Computed values

PbAlTeO6 (P-31c) by r2SCAN → spectral reflectance R(λ) at 450 nm 21 %, spectral reflectance R(λ) at 550 nm 15 %, spectral reflectance R(λ) at 633 nm 13 %, spectral reflectance R(λ) at 650 nm 13 %